Computed values

With r²SCAN+rVV10, we obtain for the reaction MoOCl4 → MoOCl4* (in which the surface's O-H bond parts) on amorphous HfO₂ with 6.7 OH/nm² (surface cell area 1.19 nm²) (remark: this method missed its lab check on barriers; a structure isn't fully relaxed; includes a rearrangement of the surface; its electronic state is in doubt; one patch of a glass that a learned potential made; other bonds change too) an activation energy from the adsorbed state of 1.89 eV. Calculations on the reaction Mo(NMe2)3* + H2 → MoH(NMe2)2* + HNMe2 on amorphous WO3 with 4.1 OH per nm² (a model of tungsten's native oxide), carrying the product of O-H* + Mo(NMe2)4 → O-Mo(NMe2)3* + HNMe2 (surface cell area 1.46 nm²) with HSE06-D3(BJ)//r²SCAN+rVV10 (remark: not checked against measurements; one patch of a glass that a learned potential made; the precursor's own reaction is doubtful) yield an activation energy from the adsorbed state of 1.03 eV, an apparent activation energy relative to the separated reactants of 0.93 eV, a reaction energy from the separated reactants to the adsorbed products of -0.25 eV, an overall energy change of reaction from isolated reactants to isolated products of 0.77 eV and a by-product desorption energy of 1.03 eV. Calculations on the reaction Cl* + HfCp(NMe2)3 → NMe2* + Hf(C5H5)Cl(NMe2)2 (HfCp(NMe2)3 = (cyclopentadienyl)tris(dimethylamido)hafnium) on Cl/NH-terminated β-Si₃N₄(0001) (6.0 Cl nm⁻², 6.0 NH nm⁻²) (surface cell area 1.50 nm²) with HSE06-D3(BJ)//r²SCAN+rVV10 (remark: r2SCAN+rVV10 missed its lab check on barriers) yield an activation energy from the adsorbed state of 2.73 eV and an apparent activation energy relative to the separated reactants of 2.03 eV. Calculations on the reaction Ge-H* + SiH3Cl → Ge-SiH3* + HCl on H/Si₀.₅Ge₀.₅(100)-(2×1) (two H per dimer, one on each atom) (surface cell area 1.22 nm²) with r²SCAN+rVV10 (remark: this method missed its lab check on barriers; one random arrangement of the alloy) yield an activation energy from the adsorbed state of 1.72 eV and an apparent activation energy relative to the separated reactants of 1.44 eV.